Task: estimate the GGA-PBEsol result for In substituting for Al in rhombohedral LaAlO3 in R-3c (1 in 8).
Answer: substitution energy 5.23 eV